Calculated properties

* Cl5Ga3O [P2_1/c, no. 14]: BSE on r²SCAN O K-edge linear dichroism 3.63 Mb, BSE core-exciton binding energy of the first O K-edge peak 1.1 eV
* silicon monoarsenide (SiAs) [R3m, no. 160]: r²SCAN+rVV10 ρ_calc 3.75 g/cm3, cohesive energy per atom 4.04 eV per atom [expt.: SiAs (C2/m): density = 3.76 g/cm³]
* nickel(II) chlorate (Ni(ClO3)2) [P2_1/c, no. 14], temperature: 300, mass of: Cl, mass: 79.9: Boltzmann equation in the hybrid HSE06, with Cl's mass set to 79.9 (remark: without scattering by spins) average κ_L at 300 K (HSE06 BTE, one element's mass modified) 2.21 W/mK, largest eigenvalue of the κ_l tensor at 300 K (Peierls–Boltzmann equation, HSE06, mass of one species rescaled) 2.99 W/mK, lattice thermal conductivity along the least conductive direction at 300 K (BTE, HSE06, atomic mass of one element changed) 1.45 W/mK, lattice thermal conductivity anisotropy ratio κ_max/κ_min at 300 K (BTE, HSE06, one element's mass changed) 2.06, average κ_L without isotope scattering at 300 K (HSE06 BTE, one element's mass modified) 2.22 W/mK, a-axis phonon thermal conductivity κ_ph at T = 300 K from HSE06 Boltzmann transport with one element's mass artificially changed 2.98 W/mK
* ordered Hf0.5Zr0.5B2 [P6/mmm, no. 191]: G₀W₀@r²SCAN (remark: a lower bound) excited-electron lifetime at 2 eV from one-shot GW 32.9 fs, electron λ_inel (2 eV, G₀W₀) 25.6 nm, G0W0 quasiparticle lifetime of holes 2 eV below the Fermi level 32.9 fs, G0W0 hole inelastic mean free path at 2 eV 22.2 nm
* CaO6Pb2Te [P-3, no. 147]: DFT (r2SCAN) ρ_calc 5.83 g/cm3, energy relative to the most stable decomposition products 260 meV per atom, cohesive energy per atom 4.17 eV per atom [expt.: CaO6Pb2Te (monoclinic): density = 7.888 g/cm³ (X-ray density)]
* Hf2Zr3Ir3 [P63/mcm]: DFT-PBEsol total magnetic moment per atom 0.00 μB/atom
* AsNiTe [P2_13, no. 198]: DFT (r2SCAN) modulus of rigidity 58 GPa, elastic modulus 145 GPa
* BaAg2Te2 [Pnma]: hybrid DFT (HSE06) computed band gap E_g 1.47 eV
* BiLaS3 [P2_1/c, no. 14]: DFT (r2SCAN) ρ_calc 5.35 g/cm3, energy relative to the most stable decomposition products 79 meV per atom, cohesive energy per atom 4.42 eV per atom
* HgMg2Sb4Zn [Pc, no. 7]: DFT (r2SCAN) ρ_calc 6.00 g/cm3, cohesive energy per atom 2.13 eV per atom
* BCCrSc [P6_3mc, no. 186]: DFT (r2SCAN) E_f -0.46 eV per atom
* CaIn2Ni [Cmcm, no. 63]: DFT (r2SCAN) ρ_calc 6.40 g/cm3, energy relative to the most stable decomposition products 2 meV per atom, cohesive energy per atom 3.33 eV per atom, density of states at the Fermi level 0.46 per eV per atom
* Hg3O12Ta4 [R3, no. 146]: DFT (r2SCAN) total magnetic moment per atom 0.00 μB/atom
* Br4SbSc4Te (001) surface [P2/m, no. 10]: DFT (r2SCAN) surface energy per unit area 0.02 J/m²
* O9Ta2V4 [P-3c1, no. 165]: r²SCAN+U with independent particles and r²SCAN+U's gap, where absorption reaches 1 per μm photon energy at which the absorption coefficient reaches 1 μm⁻¹ 1.73 eV
* CuNi4O5 [C2/m]: r²SCAN+U+rVV10 maximum local magnetic moment 1.65 Bohr magnetons, volume magnetization μ_0M 0.00 T, magnetic energy difference ΔE = E_other − E_FM (lowest-energy other order) -100 meV per magnetic atom